Computed values

TaGeSb [P4/nmm] was studied in r2SCAN meta-GGA, where its shear modulus equals 90 GPa and its Young's modulus equals 221 GPa. Within r2SCAN meta-GGA, triclinic Zn$_{22}$Be$_3$S$_{24}$ [P1, #1] is found to have a shear modulus of 35 GPa and a Young's modulus of 90 GPa.